| compound | space group | case | theory | WF [eV] |
|---|---|---|---|---|
| Ta4Pt5Zn | P4/mmm | (101) surface, 5.6 Å film | DFT (r2SCAN) | 4.52 |
| Ni6Fe5Ge | #71 | (0 0 1) face, slab thickness = 10.5 Å | hybrid DFT (HSE06) | 4.47 |